With PBEsol, we obtain for Lu3PbC in No. 221 a density of states within about 0.2 eV of the Fermi level of 0.423 states/eV per atom, a shear modulus (Hill average) of 69.51 GPa, a Young's modulus (Hill average) of 166.3 GPa, an elastic constant C11 of 201.6 GPa, an elastic constant C12 of 36.11 GPa and an elastic constant C44 of 61.88 GPa. Calculations on Nb3B4 in No. 71 (+2.4% (010) biaxial strain) with r2SCAN yield a density of states within about 0.2 eV of the Fermi level of 0.281 states/eV per atom, an energy relative to the unstrained cell of 20.99 meV/atom and a mean in-plane stress, positive in tension of 13.20 GPa. Calculations on MoS2 in No. 166 with rVV10 yield a density of states within about 0.2 eV of the Fermi level of 0.465 states/eV per atom, a mean Fermi velocity of 3.604 10⁵ m/s, a shear modulus (Hill average) of 34.61 GPa, a Young's modulus (Hill average) of 84.04 GPa, an elastic constant C11 of 154.9 GPa and an elastic constant C12 of 2.28 GPa. In the lab, MoS2 (phase not stated) shows a Young's modulus of 270 GPa (ultrathin 2D layer). With PBEsol, we obtain for Pd7Au2 in No. 162 a density of states within about 0.2 eV of the Fermi level of 1.607 states/eV per atom. With r²SCAN+D3(BJ), we obtain for rhombohedral As (+1.5% axial strain in the [11-20] direction) (remark: doubtful: the k-mesh, or the interpolation on it, may be too coarse) a density of states within about 0.2 eV of the Fermi level of 0.071 states/eV per atom. With r2SCAN, we obtain for Ti3Ni2Cu2Al in No. 25 a density of states within about 0.2 eV of the Fermi level of 0.865 states/eV per atom. With r2SCAN, we obtain for Ta2Ag2C in R-3m a density of states within about 0.2 eV of the Fermi level of 0.502 states/eV per atom, a shear modulus (Hill average) of 46.69 GPa, a Young's modulus (Hill average) of 127.7 GPa, an elastic constant C11 of 248.6 GPa, an elastic constant C12 of 148.3 GPa and an elastic constant C13 of 108.6 GPa. With HSE06, we obtain for La2Ir4GeSi3 in No. 115 (-3.6% (001) biaxial strain) a density of states within about 0.2 eV of the Fermi level of 0.440 states/eV per atom.